Computed values

La3 Si2 Zn4 (P-62m), lattice fixed to that of Sc3Zn4Si2
functional: HSE06
bulk modulus: 179 GPa

Ta2Nb7 (C2/m)
functional: PET-OMAD-S (machine-learned potential)
bulk modulus: 153 GPa

In3 Mg2 Si4 Sr2 Zn1 (Cm)
functional: r2SCAN
bulk modulus: 47 GPa

Ba1 Rh3 Zn2 (P6/mmm)
functional: HSE06
bulk modulus: 113 GPa